amorphous In-Ga-Zn oxide (In:Ga:Zn = 1:2:1), In atom (bonded to 6 O at 2.08 to 2.48 Å), defect-free, quenched sample 6
functional: HSE06 on r²SCAN geometries
remark: such values missed their lab check, which had only other elements; a learned potential made the glass
quadrupole coupling constant C_Q of ¹¹⁵In: -260 MHz

GaN (gallium nitride), complex of a Li interstitial defect and a Li substitutional on Ga, charge state +1, S = 1, approximately Cs symmetry
functional: DD-PBE0 on HSE06 geometries
sum of Ga atomic spin populations: -0.03 electrons
sum of Li atomic spin populations: 0.07 electrons
sum of N atomic spin populations: 1.96 electrons

CdTe (cadmium telluride), O interstitial migration, path: the lowest for long-range travel, charge 0
functional: PBEsol
remark: a rival form or path lies close; not checked against measurements
ΔVm (> 0 if the migration barrier rises under compression): -2.9 Å³
strain derivative of the migration barrier for biaxial strain in the (001) plane (tensile positive), minimum over orientations: -13 meV/%
biaxial strain sensitivity of the activation energy for migration, (001) plane, tension positive, signed maximum over orientations: 41 meV/%
min. dE_m/dε over orientations (uniaxial stress ∥ [110], tensile ε > 0): -7 meV/%
max. dE_m/dε over orientations (uniaxial stress ∥ [110], tensile ε > 0): 27 meV/%

bixbyite In2O3 (Ia-3), Zn on In's site next to a vacancy of In, on the In site with 6 O neighbours at a mean 2.18 Å and the In site with 6 O neighbours at a mean 2.19 Å, net spin 2 μB at charge 0 and 1 μB at charge -1
functional: HSE06
remark: such energies were too low in their lab check
vertical photoionization energy for electron emission from charge state -1: 2.29 eV

Si (silicon), complex of a substitutional Zn impurity and a substitutional S impurity, charge +1, spin 1/2, about Cs symmetry, nucleus: Si with 4 Si at 2.35 to 2.37 Å, 2.36 Å from the atom with the most spin, mean of 2 alike
functional: r²SCAN on HSE06 geometries
remark: probably depends on the cell's size
site spin magnetisation (Voronoi-cell integration): 0.033 electrons

the reaction Al(CH3CH(CH2)CH3)(iPr-amd)* → Al(iPr-amd)* + CH3CH(CH2)CH3* on Al-terminated NiAl(100), iPr-amd: N,N'-diisopropylacetamidinate
functional: r²SCAN+rVV10//rev-vdW-DF2
remark: this method puts whole depositions too far uphill
ΔE_rxn (species adsorbed separately): -0.07 eV

dissociation of adsorbed HCOOH into HCOO* and H* on Ru(101̄5) carrying 0.6 p-cymene per nm², 1.69 nm² cell, cymene: p-cymene
functional: harmonic transition-state theory on optB88-vdW//rev-vdW-DF2
remark: the same calculation in rev-vdW-DF2 missed its lab check on clean surfaces' barriers; an adsorbed state may be short-lived; the search may have missed a lower arrangement of the layer
log10 of the forward rate coefficient in s⁻¹ at 200 °C: 8.7
log10 of the forward rate coefficient in s⁻¹ at 300 °C: 9.5
log10 of the forward rate coefficient in s⁻¹ at 400 °C: 10.1

β-Si₃N₄(0001) with surface densities of 6.0 nm⁻² for NH₂ and 6.0 nm⁻² for NH, band of the symmetric N-H stretch of NH2 bonded to Hf (3 modes per cell) at the reacting site before the step N-H* + N-Hf(NH2)3* → (N)2Hf(NH2)2* + NH3 (earlier: HfCl4 binds at N-H and loses Cl as HCl, then NH3 replaces the grafted group's Cl with NH2, releasing HCl (three times)), computational cell 1.5 nm² in area
functional: rev-vdW-DF2
remark: such values missed their lab check in r2SCAN+rVV10
intensity-weighted band center in the harmonic approximation: 3373 cm^-1

clean Pd(111) surface, N atom (in NH2; bonded to 2 H, and to 2 Pd of the surface; one of 2 alike) of the adsorbed product of the step N2H4 → NH2* + NH2* (N2H4 dissociates at its N-N bond), coverage 0.95 × 10¹⁴ cm⁻²
functional: r²SCAN ΔSCF on r²SCAN+rVV10 geometries
remark: the product may have lower forms
N 1s core-level binding energy (CLBE, Fermi-level reference, aligned to one measured peak): 397.77 eV

solid Cr(C10H10)(CO)3 (C10H10 has SMILES CC1=Cc2ccccc2C1), molecular crystal, space group P212121, 4 formula units per primitive cell
functional: PBE0-D4//rev-vdW-DF2
remark: the same calculation in rev-vdW-DF2 missed its lab check on differences between like compounds; melting and decomposition are ignored; this method overstates metal-organics' vapor pressures, on average over tenfold
vapour pressure at 25 °C expressed as log₁₀(p/Pa): -1.7
vapour pressure at 75 °C expressed as log₁₀(p/Pa): 0.9
vapour pressure at 125 °C expressed as log₁₀(p/Pa): 2.9
vapour pressure at 175 °C expressed as log₁₀(p/Pa): 4.4
sublimation point at 1 Torr: 376 K

Ga₂O₃ in the amorphous state, metal with a share of the trapped electrons at interstitial H (charge -1; with two electrons trapped on metals)
functional: LAK ΔSCF on r²SCAN geometries
remark: not checked against measurements; a learned potential made the glass; some sites may ionize in a larger cell; most sites include a lasting rearrangement of the glass
Ga 2p XPS BE shift variability between sites where the probed atom is Ga (1 SD, n = 60): 0.33 eV

interstitial H in amorphous In-Mg oxide (In:Mg = 5:1), charge -1, as a hydroxyl whose O is bonded to In at 2.19 Å, In at 2.26 Å, In at 2.64 Å, with the next O 2.12 Å from H
functional: r²SCAN
remark: a learned potential made the glass; this method's wavenumbers just missed their lab check
O-H stretching mode frequency (harmonic): 3491 cm^-1
r(O–H): 0.980 angstrom
net charge on H by Bader partitioning: 0.59 e

the gas-phase oxidative addition RuCl2(CO)2 + HI → RuHCl2I(CO)2
functional: ωB97M-V on a saddle from the learned potential OrbMol-v2
remark: not checked against measurements; DFT didn't confirm this saddle
saddle-point electronic energy relative to the reactant asymptote on the singlet PES (step 2 of 2): 32.0 kJ/mol

reaction Rh(C2H4)2(acac)* → Rh(C2H4)2* + acac* on Rh(111) precovered with 15.9 Zn per nm², 1.57 nm² cell, acac: acetylacetonate
functional: RPBE//rev-vdW-DF2
remark: DFT didn't follow the whole path
ETS relative to the gas-phase reactant: 2.28 eV

a 2-atom Sn cluster on Ag(111), lowest form found, unreacted with the surface
functional: PBEsol
remark: the same calculation in r2SCAN+rVV10 missed its lab check
cluster binding energy per atom vs. separated adatoms on the surface (positive = bound): 0.34 eV
energy required to detach a single atom from the cluster onto the bare surface as an isolated adatom: 0.68 eV

Zn at the Σ9 (114)[1-10] symmetric tilt grain boundary in fcc Cu, substituting for Cu on the boundary plane, one solute atom per 1.08 nm²
functional: r²SCAN
remark: this method missed its lab check
segregation energy from substitutional solution in bulk copper (negative when the solute is bound): -0.01 eV

surface reaction NiCl₂* → NiCl* + Cl* on the (100) face of δ-Ni₂Si (lattice axes ordered b < a < c) with Ni termination and 22.9 preadsorbed Ni per nm², slab area 1.05 × 10⁻¹⁴ cm² per cell
functional: rev-vdW-DF2
remark: this method missed its lab check on clean surfaces' barriers; a bond is so stretched that an adsorbate may be little more than its pieces; an adsorbed state may be short-lived; it may split as it lands; no saddle was found on the path
barrier along the proposed path, relative to the adsorbed reactant: 0.00 eV

gaseous BMe(OMe), name: methoxo(methyl)boron
functional: binary-encounter-Bethe (BEB) theory on G0W0 levels//ωB97X-D3(BJ)
remark: not checked against measurements
electron energy E_max at peak ionization cross section: 76 eV

GaAs (gallium arsenide), complex of a Ga vacancy and a N substitutional on As, charge -1, C3v symmetry, local vibrational mode: the 2nd highest of 2
functional: RPBE at r²SCAN's lattice
remark: the ground state's spin is unsure; the cell may be too small
harmonic mode frequency ω (64-site supercell, Brillouin zone sampled at one point): 303 cm^-1

bare monoclinic HfO2(-111), N atom (bonded to 3 F, and to Hf of the surface) of intact adsorbed NF3, coverage 0.76 per nm²
functional: r²SCAN on r²SCAN+rVV10 geometries
remark: at best metastable, as a reacted form is lower; less sure, as electrons probably drifted into a level that the hole pulls down
Bader charge of N with the core hole (hole charge included): 0.48 e
core-hole-induced increase in the adsorbate's Bader electron count (overestimates CT): 0.46

near-interface Ge dangling bond with three Ge back-bonds at GeO₂/Ge(001) in model 2, 2.3 Å into the Ge from interface 1, total charge 0, reaction: Ge• + H2 → Ge-H + H
functional: LC-ωPBE
remark: one path at one site in one model; not checked against measurements
energy of the separated products relative to the separated reactants: 1.18 eV

monoclinic zirconia (P2₁/c, #14), complex of a N substitutional on O and a Cl substitutional on O, charge +3, spin 1/2, on the O site with 3 Zr at a mean 2.09 Å and the O site with 3 Zr at a mean 2.09 Å, about C1 symmetry, nucleus: Zr with 7 O at 2.07 to 2.29 Å, 3.02 Å from the atom with the most spin
functional: HSE06
remark: the isotropic part is numerically unsure by about 3 MHz; the isotropic part lacks core polarization
⁹¹Zr isotropic hyperfine coupling constant: -10.9 MHz

bare Si0.5Ge0.5(100), with buckled dimers (p(2×2)), one impact of a neutral 15 eV Ar atom, incident along the normal, aimed at a point 0.1 Å from the middle of the widest gap between the top atoms, on a line that passes 0.51 Å from Ge 2.9 Å below the top and 1.52 Å from Ge 4.3 Å below the top, slab at 0 K, depths below the host's highest atom, negative above it
functional: r²SCAN molecular dynamics
remark: one trajectory, not a mean
projectile depth position (t = 1.3 fs): -2.14 angstrom
projectile depth position (t = 8.9 fs): -1.49 angstrom
projectile depth position (t = 16.6 fs): -0.84 angstrom
projectile depth position (t = 24.4 fs): -0.19 angstrom
projectile depth position (t = 32.7 fs): 0.45 angstrom
projectile depth position (t = 45.8 fs): 1.19 angstrom

amorphous In-Ga oxide (In:Ga = 2:1), In atom (with a share of the trapped electrons; neighbours O at 2.17, 2.23, 2.31 and 2.34 Å; nearest metal Ga at 2.76 Å; 1.94 Å from the defect) at an O vacancy holding one H (charge -1; as H on metal; the missing O was bonded to 1 In and 2 Ga; nearest metals Ga at 1.7 Å, Ga at 1.9 Å, In at 1.9 Å, In at 3.2 Å and In at 3.3 Å)
functional: HSE06 ΔSCF on r²SCAN geometries
remark: not checked against measurements; a learned potential made the glass; it may ionize in a larger cell; metals trap two of the electrons, and in HSE06 such forms are almost never as stable as charge +1; without the cell's charged background, about 0.2 eV higher per unit of positive charge
indium 3d core-level binding energy minus its mean value in the film without defects: -0.24 eV